With DD-RSH-CAM, we obtain for a substitutional Li impurity at the Al site in ordered AlSb₀.₇₅As₀.₂₅ in P4̄3m (ordered alloy) (remark: spin-orbit coupling matters here, and is left out) a (-/2-) thermodynamic transition level above the valence band edge of 0.54 eV and a (-/2-) thermodynamic transition level below the conduction band edge of 0.93 eV.
With r2SCAN with HSE06 band edges, we obtain for a substitutional Bi impurity at the W site in WO₃ (tungstic oxide) in P2₁/c (remark: spin-orbit coupling matters here, and is left out; the host's gap is unsure; this method missed its lab check) a (-/3-) thermodynamic transition level above the valence band edge of 2.28 eV and a (-/3-) thermodynamic transition level below the conduction band edge of 0.82 eV.
Calculations on a substitutional Ce impurity at the Al site in ordered Ga₀.₁₂₅Al₀.₈₇₅N in Cm (alloy with ordered site occupancy, 4b crystallographic site with 4 adjacent nitrogen atoms, 1.89 Å away on average) with DD-RSH-CAM (remark: less sure for a partly filled d or f shell; not checked against measurements) yield a (+/0) thermodynamic transition level above the valence band edge of 3.22 eV and a donor ionization energy (+/0) of 2.77 eV.
With DD-r2SCAN, we obtain for a substitutional C impurity at the Al site next to a substitutional La impurity at the Al site in corundum (aluminium oxide) (lowest-energy configuration for each charge state) (remark: not checked against measurements) a (2+/+) thermodynamic transition level above the valence band edge of 2.12 eV, a rate of change with pressure of E_T − E_V for the (+2/+1) level of 4 meV/GPa and a rate of change with pressure of E_C − E_T for the (+2/+1) level of 46 meV/GPa.
With DD-RSH-CAM, we obtain for a substitutional Pd impurity at the Ge site in rutile germanium oxide (remark: less sure for a partly filled d or f shell; the host's gap may be too wide) an acceptor ionization energy (0/-) of 3.49 eV, a (0/-) thermodynamic transition level below the conduction band edge of 1.71 eV, a (-/2-) thermodynamic transition level above the valence band edge of 4.31 eV and a (-/2-) thermodynamic transition level below the conduction band edge of 0.88 eV.
Calculations on a substitutional Zr impurity at the Sc site in cubic scandium(III) oxide in Ia3̄ (Sc site, CN = 6 (O), d_avg = 2.12 Å, M = 0 μB (q = +1), 1 μB (q = 0)) with r²SCAN (remark: one charge is never the lowest (negative U); this method missed its lab check) yield a (+/0) thermodynamic transition level above the valence band edge of 4.38 eV and a donor ionization energy (+/0) of 0.06 eV.
With r2SCAN with HSE06 band edges, we obtain for a substitutional Ba impurity at the Nb site in ferroelectric lithium metaniobate (remark: the host's gap is unsure; the carriers probably lie mostly on the host's atoms) a (3+/+) thermodynamic transition level above the valence band edge of 1.56 eV, a (3+/+) thermodynamic transition level below the conduction band edge of 3.47 eV, a (+/-) thermodynamic transition level above the valence band edge of 1.82 eV, a (+/-) thermodynamic transition level below the conduction band edge of 3.21 eV, a (-/3-) thermodynamic transition level above the valence band edge of 2.11 eV and a (-/3-) thermodynamic transition level below the conduction band edge of 2.92 eV.
Calculations on a substitutional C impurity at the Al site in wurtzite aluminium nitride (total magnetization (μB): 1 for q = 0, 0 for q = -1) with DD-r2SCAN yield an acceptor ionization energy (0/-) of 4.62 eV and a (0/-) thermodynamic transition level below the conduction band edge of 2.03 eV.